DFT (r2SCAN) run on Ti12Nb6Ir [R-3, no. 148] finished: Im ε_inter at ħω = 0.5 eV = 104, Im ε_inter at ħω = 0.75 eV = 73, Im ε_inter at ħω = 1 eV = 62, Im ε_inter at ħω = 1.25 eV = 53, Im ε_inter at ħω = 1.5 eV = 43, Im ε_inter at ħω = 2 eV = 30